## RhIr3B (#160)
DFT-r2SCAN results
density: 18.10 g/cm³
energy above competing phases: 158 meV/atom
cohesive energy: 6.62 eV/atom
states at Fermi level: 0.76 per eV per atom

## NbSiS4 (#12)
DFT-r2SCAN results
density: 3.48 g/cm³
cohesive energy: 4.71 eV/atom
states at Fermi level: 0.189 per eV per atom